B2GP-PLYP-D3(BJ)//ωB97X-D3(BJ) run on dissociative electron capture by gaseous CH2FCHF to form the CH2F⁻ anion and neutral CHF, parent molecule: 1,2-difluoroethyl radical (remark: not checked against measurements) finished: thermochemical threshold Eth(0 K) = 3.72 eV
r2SCAN+rVV10 run on clean tungsten (110) surface, reaction ZrCp(NMe2)3 → C11H22N3Zr* + H* (by C-H scission; ZrCp(NMe2)3 = (cyclopentadienyl)tris(dimethylamido)zirconium) at a full inhibitor layer of aniline (bound by aniline → C6H6N* + ½ H2; 2.0 per nm²), less one molecule per cell,, 1.48 nm² surface unit cell (remark: not checked against measurements) finished: saddle-point energy relative to the isolated reactants = -1.41 eV, transition-state energy relative to the adsorbed state = 0.25 eV, ETS(inhibited) − ETS(uninhibited), each at its best site = 2.11 eV, final-state energy with products adsorbed, relative to reactants at infinite separation = -2.71 eV
scalar-relativistic LDA run on isolated Rb⁰–Tl⁰ atom pair, lowest state found, E(AB) − E(A) − E(B) (remark: not checked against measurements; lacks spin-orbit coupling, which matters here) finished: pair potential V(r) at r = 1.8 Å = 12.52 eV, pair potential V(r) at r = 2 Å = 6.132 eV, pair potential V(r) at r = 2.2 Å = 2.862 eV, pair potential V(r) at r = 2.4 Å = 1.179 eV, pair potential V(r) at r = 2.6 Å = 0.341 eV, pair potential V(r) at r = 2.8 Å = -0.159 eV
HSE06 (partly with r2SCAN force constants) + T-matrix and Boltzmann transport run on monoclinic HfO2 (P21/c), vacancy on O's site, fourfold O site, neutral, averaged over directions (remark: the same calculation in r2SCAN missed its lab check; the host's anharmonic force constants fit less well than usual; a lower structure may have been missed; this charge state may not be the stable one) finished: κL at room temperature with 1 × 10¹⁷ defects/cm³ = 13.1 W m-1 K-1, phonon heat conductivity for 1 × 10¹⁸ defects per cubic centimetre at room temperature = 13.0 W m-1 K-1, κL at room temperature with 1 × 10¹⁹ defects/cm³ = 13.0 W m-1 K-1, lattice contribution to the thermal conductivity at room temperature with 1 × 10²⁰ defects per cm³ = 12.3 W m-1 K-1, phonon heat conductivity for 1 × 10²¹ defects per cubic centimeter at room temperature = 9.06 W m-1 K-1
r2SCAN meta-GGA run on (40-41) boundary between twin-related grains of WC-type TaN (remark: not checked against measurements; a lower structure may exist) finished: GB energy = 2.756 J m⁻², interfacial excess volume per unit area = 0.56 angstrom
HSE06 on r2SCAN geometries run on a-InZnO (In:Zn = 1:3), Zn atom (bonded to 4 O; 3.59 Å from the defect) at an O vacancy (charge +2; the missing O was bonded to 2 In and 1 Zn; nearest metals In at 2.3 Å, Zn at 2.3 Å, In at 2.7 Å, Zn at 2.8 Å and Zn at 2.9 Å) (remark: such values missed their lab check; a learned potential made the glass) finished: ⁶⁷Zn NMR quadrupolar coupling parameter C_Q = -15.6 MHz
ωB97M-V//ωB97X-D3(BJ) run on the gas-phase dissociative electron attachment e⁻ + MoCl2Br2 → MoClBr2⁻ + Cl (remark: not checked against measurements) finished: thermochemical threshold Eth(0 K) = 0.63 eV
HISS run on As_2O≡Ga• centre near the interface of Al2O3 on cation-terminated In0.5Ga0.5As(001), 0.5 Å into the In0.5Ga0.5As from interface 2, the lower cation-terminated (001) face of In0.5Ga0.5As against Al2O3, total charge 0, reaction: Ga-H + H2O → Ga-OH + H2 (remark: one path at one site in one model; an end point may not be fully relaxed; the path dips below its end; the products have a lower arrangement; not checked against measurements) finished: energy change of the reaction (products minus reactants) = 0.44 eV
HSE06-D3(BJ)//r2SCAN+rVV10 run on β-Si3N4(0001) surface with OH and NH densities of 6.0 and 6.0 nm⁻², respectively, butanal adsorbed, 1.50 nm² surface unit cell (remark: not checked against measurements; the slab has a lower form) finished: energy change on adsorption of the intact molecule (negative if bound) = -0.75 eV
PBEsol + Landauer transport run on the bcc Ta(110) / hcp Ru(0001) junction, the lowest in energy of 3 small samples, listed from the bottom up, matched at 9:11 surface cells, strained by up to 0.1%, each crystal's close-packed rows turned from the last one's by 5°, with about 25% of the atoms exchanged at random between the two interfacial planes (remark: the same calculation in r2SCAN missed its lab check on sharp joins of pure metals; the mixing is imposed, and needn't be stable) finished: AR = 0.818 fΩ m², electron reflection coefficient R (mean), bottom Ta side incidence = 59.4 %, average probability that an electron coming from the upper Ru is reflected = 57.5 %, Landauer conductance per unit area = 0.7142 ×10¹⁵ S/m²
HSE06 on r2SCAN geometries (VASP) run on Ga1 P1 (F-43m, no. 216), Sn_P at the ISF on the (111) plane, q = -1, with respect to the same defect in the bulk on the polar fault's low-energy side (remark: not checked against measurements; uncertain by about 0.005 eV from the potential step across the fault) finished: site energy at 0.4 Å from the fault center toward the anion face (hexagonal stacking) = -0.039 eV, segregation energy in a hexagonally stacked layer 2.8 Å from the fault centre towards the cation face = -0.030 eV
r2SCAN meta-GGA run on polar orthorhombic (Pca21) Hf0.5Zr0.5O2 with Ce on 9.38% of the cation sites, stress-free, one quasi-random Zr15Hf14Ce3O64 cell, uniform polarization reversal with oxygen crossing the cation planes, through Pbcm (remark: not checked against measurements) finished: transition-state energy for polarization switching, relative to the initial polar state = 157.5 meV per formula unit, reaction energy of polarization switching, E_final − E_initial, without dopant rearrangement = 0.1 meV per formula unit, switched charge density along c divided by two (Ps) = 71.1 μC cm⁻²
DFT-LDA run on a 5-layer stack of MoS2 in AbA BaB AcA CaC AcA stacking, sites lettered from the bottom, anions in capitals (remark: not checked against measurements) finished: mean on-site electrostatic potential of layer 2 with respect to that of layer 1 (layers labeled from the bottom) = 13.7 mV, mean on-site electrostatic potential of layer 3 with respect to that of layer 2 (layers labeled from the bottom) = -81.5 mV, mean on-site electrostatic potential of layer 4 with respect to that of layer 3 (layers labeled from the bottom) = -2.5 mV, mean on-site electrostatic potential of layer 5 with respect to that of layer 4 (layers labeled from the bottom) = -13.0 mV
DD-RSH-CAM run on greenockite (CdS), substitutional phosphorus impurity at the sulfur site finished: shortest P–Cd separation, defect charge 0 = 2.52 angstrom, P off-site displacement, q = 0 = 0.08 angstrom, shortest P–Cd separation, defect charge -1 = 2.47 angstrom, P off-site displacement, q = -1 = 0.03 angstrom
LAK on r2SCAN geometries run on amorphous In-Ga-Zn oxide (In:Ga:Zn = 1:1:4), O atom (bonded to 2 Ga and 1 Zn at 1.86 to 1.89 Å), defect-free, quenched sample 3 (remark: such values missed their lab check; a learned potential made the glass) finished: ¹⁷O QCC (C_Q) = 5.04 MHz
PBE0-D3(BJ) run on gas-phase reaction Ir(hfac)(chd) → Ir(hfac) + chd, chd: 1,3-cyclohexadiene, hfac: hexafluoroacetylacetonato (remark: not checked against measurements) finished: ΔH_diss(298 K) of the bond = 418.6 kJ mol⁻¹, reaction entropy at 298 K and 1 bar = 196 J/(mol K)